{"formula": "ordered BiSbS0.5Te2.5", "sg": "P2/m, No. 10", "case": "ultrathin sheet, number of layers: 1", "xc": "r²SCAN+rVV10", "electron effective mass [m_e]": 0.12}
{"formula": "CsK4H5", "sg": "C2/m", "xc": "GGA-PBEsol", "electron effective mass [m_e]": 0.56}
{"formula": "CaAl2Se2Te2", "sg": "Cccm, No. 66", "xc": "r²SCAN", "electron effective mass [m_e]": 0.44}
{"formula": "ordered BeZnTe0.5S1.5", "sg": "Cm, No. 8", "xc": "BEEF-vdW", "electron effective mass [m_e]": 0.22}
{"formula": "CuAgZnSiS4", "sg": "Pc", "xc": "GGA-PBEsol", "electron effective mass [m_e]": 0.20}
{"formula": "LiZnCl3", "sg": "Cmc2_1, No. 36", "xc": "GLLB-SC", "electron effective mass [m_e]": 0.55}
{"formula": "Hf2PtNiSi2", "sg": "R3m, No. 160", "xc": "r²SCAN", "remark": "doubtful", "electron effective mass [m_e]": 1.11}
{"formula": "BaLuAuTe3", "sg": "Cmcm, No. 63", "xc": "r²SCAN", "electron effective mass [m_e]": 0.61}
{"formula": "cesium silver bismuth chloride", "sg": "I4/m, No. 87", "xc": "r²SCAN", "electron effective mass [m_e]": 0.40}
{"formula": "Ba2Zn2PAsO", "sg": "Cm, No. 8", "xc": "GGA-PBEsol", "electron effective mass [m_e]": 0.29}
{"formula": "ordered Mg0.5Zn0.5GaAlO4", "sg": "Imm2, No. 44", "xc": "GGA-PBEsol", "electron effective mass [m_e]": 0.30}
{"formula": "Ti3Sn5O16", "sg": "C2, No. 5", "xc": "GGA-PBEsol", "electron effective mass [m_e]": 0.58}
{"formula": "ordered KFeAl0.5Ga0.5H6", "sg": "C2, No. 5", "xc": "r²SCAN", "electron effective mass [m_e]": 1.37}
{"formula": "ordered BaTe0.25Se0.75", "sg": "Im-3m, No. 229", "xc": "GGA-PBEsol", "electron effective mass [m_e]": 0.27}
{"formula": "ordered Zn0.5Cd0.5Sn0.5Ge0.5As2", "sg": "P1, No. 1", "xc": "r²SCAN+rVV10", "remark": "doubtful: the gap is so narrow that the bands may be inverted", "electron effective mass [m_e]": 0.02}
{"formula": "Sn2PtSe6", "sg": "R-3, No. 148", "case": "ultrathin sheet, number of layers: 1", "xc": "GLLB-SC", "electron effective mass [m_e]": 0.63}
{"formula": "ordered Hg0.25Cd0.75Te", "sg": "Cm, No. 8", "xc": "r²SCAN", "electron effective mass [m_e]": 0.05}
{"formula": "ordered In0.5Ga0.5Te0.5S0.5", "sg": "Pm, No. 6", "xc": "rev-vdW-DF2", "remark": "doubtful: the gap is so narrow that the bands may be inverted", "electron effective mass [m_e]": 0.16}
{"formula": "CaTlI3", "sg": "P2_1/m, No. 11", "xc": "vdW-DF-cx", "electron effective mass [m_e]": 0.67}
{"formula": "YInSe3", "sg": "P3m1, No. 156", "xc": "HSE06+D3(BJ)", "electron effective mass [m_e]": 0.19}
{"formula": "Na2HgSnSe4", "sg": "I-4", "xc": "r²SCAN+D3(BJ)", "electron effective mass [m_e]": 0.24}
{"formula": "Rb2KV3Cl18", "sg": "Imm2, No. 44", "xc": "GGA-PBEsol", "remark": "doubtful", "electron effective mass [m_e]": 1.73}
{"formula": "NaLiMnBr2Cl2", "sg": "Pm, No. 6", "xc": "r²SCAN", "remark": "doubtful", "electron effective mass [m_e]": 2.03}
{"formula": "SrCa5Se6", "sg": "C2/m, No. 12", "xc": "TM", "remark": "doubtful", "electron effective mass [m_e]": 0.39}
{"formula": "calcium molybdate", "sg": "P2/c, No. 13", "xc": "GGA-PBEsol", "electron effective mass [m_e]": 1.63}
{"formula": "ordered In0.2Ga0.4Al0.4N", "sg": "I4mm, No. 107", "xc": "HSE12", "electron effective mass [m_e]": 0.53}
{"formula": "Cs2InCl5", "sg": "I4mm, No. 107", "xc": "SG4", "electron effective mass [m_e]": 0.66}
{"formula": "ordered Mg0.4Zn0.4Cd0.2Se0.8Te0.2", "sg": "Cm, No. 8", "xc": "GGA-PBEsol", "electron effective mass [m_e]": 0.11}
{"formula": "RbLiGeF6", "sg": "P312", "xc": "HISS+SOC", "electron effective mass [m_e]": 0.63}
{"formula": "Hf3PtS8", "sg": "P2/m, No. 10", "case": "ultrathin sheet, number of layers: 1", "xc": "r²SCAN", "electron effective mass [m_e]": 0.58}
{"formula": "ordered Ga0.125Al0.875Sb", "sg": "Pmm2, No. 25", "xc": "GGA-PBEsol", "electron effective mass [m_e]": 0.11}
{"formula": "ordered MoS0.5Te1.5", "sg": "Pmn2_1, No. 31", "xc": "rev-vdW-DF2", "electron effective mass [m_e]": 0.55}